Computed values

With LDA, we obtain for O8 Sr1 V3(110) surface [C2/m] (film thickness 14.0 Å) (remark: doubtful: it includes the strain energy of another functional's geometry) a surface energy γ of 1.2 J m-2.
With LDA, we obtain for the (001) surface of zirconium pyrophosphate (ZrP2O7) [Pnnm] (film thickness 10.9 Å) (remark: doubtful: it includes the strain energy of another functional's geometry) a surface energy γ of 1.3 J m-2.
With LDA, we obtain for Pd2 Pt7(0001) surface [P-31m] (film thickness 6.8 Å) (remark: doubtful: it includes the strain energy of another functional's geometry) a surface energy γ of 2.0 J m-2.
With LDA, we obtain for the (11-20) surface of CsRbO [R3m] (8.2 Å film) (remark: doubtful: it includes the strain energy of another functional's geometry) a surface energy γ of 0.3 J m-2.
With SevenNet-l3i5 (machine-learned potential), we obtain for N3 Sr2 Ta1(001) surface [C2/c] (film thickness 6.2 Å) a surface energy γ of 0.8 J m-2.
With PBEsol, we obtain for Ag1 Al2 Ti1(100) surface [I-4m2] (film thickness 5.8 Å) a surface energy γ of 1.7 J m-2.
With BEEF-vdW, we obtain for Ag1 Al3 Ni1(11-20) surface [R3m] (film thickness 7.1 Å) (remark: doubtful: it includes the strain energy of another functional's geometry) a surface energy γ of 1.1 J m-2.
Calculations on Mg1 Rh2(10-10) surface [P63/mmc] (film thickness 4.4 Å) with r2SCAN yield a surface energy γ of 1.8 J m-2.